First-principles data

the gas-phase dissociation MoCl3(PMe3)2 → MoCl3(PMe3) + PMe3
functional: PBE0-D3(BJ)//ωB97X-D3(BJ)
remark: not checked against measurements; a ground state's spin is unsure
bond dissociation energy D_0: 1.60 eV

gas-phase dissociation SiMe(NC4H8) → SiMe + NC4H8, ligand: pyrrolidino
functional: PBE0-D3(BJ)//ωB97X-D3(BJ)
remark: not checked against measurements
bond dissociation energy D_0: 3.83 eV

the gas-phase dissociation AlMe2(dmae) → AlMe2 + dmae, dmae: 2-dimethylaminoethoxo
functional: B2GP-PLYP-D3(BJ)//ωB97X-D3(BJ)
remark: not checked against measurements
bond dissociation energy D_0: 5.98 eV

gas-phase HfHF$_3$ fragmenting into HfF$_3$ and atomic hydrogen
functional: r2SCAN-D4//ωB97X-D3(BJ)
remark: not checked against measurements
bond dissociation energy D_0: 3.29 eV

the gas-phase dissociation Al(acac) → Al + acac, acac: acetylacetonato
functional: ωB97M-V//ωB97X-D3(BJ)
remark: not checked against measurements
bond dissociation energy D_0: 5.21 eV

gas-phase dissociation GaMe2(AsH3) → GaMe(AsH3) + CH3
functional: CCSD(T)//ωB97X-D3(BJ)
remark: not checked against measurements
bond dissociation energy D_0: 1.49 eV

gas-phase PO$_2$H fragmenting into PO$_2$ and atomic hydrogen
functional: PBE0-D3(BJ)//ωB97X-D3(BJ)
remark: not checked against measurements
bond dissociation energy D_0: 3.30 eV

gas-phase ZrF$_3$(NH$_2$) fragmenting into ZrF$_2$(NH$_2$) and atomic fluorine
functional: ωB97M-V//ωB97X-D3(BJ)
remark: not checked against measurements
bond dissociation energy D_0: 6.68 eV